Calculated properties

| crystal | space group | case | method | remark | result |
|---|---|---|---|---|---|
| α-Al2O3 | R-3c | F on O's site next to Zn on Al's site, charge +1, spin 1/2, about C1 symmetry, nucleus: O with 3 Al at 1.88 to 1.89 Å and 1 Zn at 2.17 Å, 2.57 Å from the atom with the most spin | PBEsol on HSE06 geometries | - | ¹⁷O isotropic hyperfine coupling constant -10.3 MHz; ¹⁷O anisotropic HFCC A_aniso (A∥ = A_iso + 2A_aniso) -12.1 MHz; nuclear quadrupole coupling constant of ¹⁷O 2.64 MHz; local spin population from Voronoi analysis 0.074 electrons |
| monoclinic ZrO2 | P21/c | Ti on Zr's site next to Y on Zr's site, charge 0, spin 1/2, about C1 symmetry, nucleus: O with 3 Zr at 2.05 to 2.17 Å, 2.7 Å from the atom with the most spin | DFT-HSE06 | a lower, rearranged state exists | ¹⁷O isotropic hyperfine coupling constant -5.16 MHz; ¹⁷O anisotropic HFCC A_aniso (A∥ = A_iso + 2A_aniso) -6.30 MHz; nuclear quadrupole coupling constant of ¹⁷O -0.53 MHz; quadrupole asymmetry parameter 0.47; local spin population from Voronoi analysis 0.035 electrons; local s-channel spin population (PAW-sphere projection) 0.001 electrons |
| monoclinic HfO2 | P21/c | W on Hf's site next to Zr on Hf's site, charge 0, spin 1, about C1 symmetry, nucleus: O with 1 W at 2.13 Å and 3 Hf at 2.14 to 2.25 Å, 2.13 Å from the atom with the most spin | DFT-HSE06 | - | ¹⁷O isotropic hyperfine coupling constant -0.30 MHz; ¹⁷O anisotropic HFCC A_aniso (A∥ = A_iso + 2A_aniso) -2.63 MHz; nuclear quadrupole coupling constant of ¹⁷O -1.94 MHz; quadrupole asymmetry parameter 0.33; local spin population from Voronoi analysis 0.057 electrons; PAW-sphere p spin population of the atom 0.013 electrons |